Simulation summary

C (space group Fd-3m), vanadium (V, which isn't a vacancy) on C's site, charge 0, spin 1/2, about D2d symmetry by DD-PBE0 on HSE06 geometries -> summed spin population Σρ(C) 0.11 electrons, summed spin population Σρ(V) 0.89 electrons
4H-SiC, Si–F defect pair (Si$_{\mathrm{C}}$–F$_{\mathrm{i}}$), 4H polytype, charge 0, spin 1/2, on the hexagonal site of C, about Cs symmetry by DD-PBE0 on HSE06 geometries (remark: this charge is never the stable one) -> summed spin population Σρ(C) 0.30 electrons, summed spin population Σρ(F) 0.07 electrons, summed spin population Σρ(Si) 0.62 electrons